DFT (r2SCAN) run on underdense amorphous InGaZnO4 of density 5.24 g/cm³, O atom (bonded to 3 In; 3.18 Å from the defect) at interstitial H (charge -1; as a hydroxyl; nearest metals Zn at 2.5 Å, In at 2.7 Å, In at 2.7 Å, Zn at 3.1 Å and In at 3.3 Å) (remark: not checked against measurements; a learned potential made the glass; it may ionize in a larger cell; metals trap two of the electrons, and in HSE06 such forms are almost never as stable as charge +1; includes a lasting rearrangement of the glass; without the cell's charged background, about 0.2 eV higher per unit of positive charge; with the core hole its sign may differ) finished: initial-state O 1s core-level shift (CLS) from the mean O binding energy in the defect-free film = -0.84 eV, O 1s binding energy shift in the initial-state approximation, relative to the same atom without the defect = -0.70 eV